r2SCAN ΔSCF on r2SCAN+rVV10 geometries predicts that a surface Al atom (bonded to 4 O and F, and to F of the adsorbate; 1.8 Å below the adsorbate-free surface's top heavy atom) beside intact adsorbed NF3 on a-Al₂O₃ (7.2 F/nm²) (coverage 0.90 per nm²) (remark: its lab check passed, but had no case like this; one small patch, and a learned potential made the glass; the surface is metastable, as it has a lower form; partly dissociated, with a bond stretched by over 18%; at best metastable, as a reacted form is lower) has a ΔEB(Al 2p3/2) relative to the substrate line of 0.89 eV, an Al 2p3/2 initial-state shift vs. the substrate line of 0.68 eV and a final-state relaxation term in BE(Al 2p3/2) − BE(substrate Al 2p3/2) of 0.21 eV.